| compound | system | functional | remark | N 1s BE (vs. E_vac of the adsorbate-free surface, one-point calibration to experiment) [eV] | ΔBE(N 1s) vs. the substrate peak [eV] | initial-state N 1s chemical shift referenced to the substrate signal [eV] | final-state term of ΔE_B(N 1s) relative to the substrate peak [eV] |
|---|---|---|---|---|---|---|---|
| bare β-Si3N4 (10-10) surface | surface N atom (bonded to 4 Si; 1.9 Å below the adsorbate-free surface's top heavy atom) beside intact adsorbed aniline, adsorbed at a surface density of 0.76 × 10¹⁴ per cm² | r2SCAN ΔSCF on r2SCAN+rVV10 geometries | its lab check passed, but had no case like this; at best metastable, as a reacted form is lower; a bond of the surface opens | 404.18 | 0.67 | 1.12 | -0.45 |